Computed values

1. double perovskite La2MgSnO6: DFT-r2SCAN B_0 148 GPa
2. Y5Cu2Al (space group I4/mcm): DFT-r2SCAN B_0 57 GPa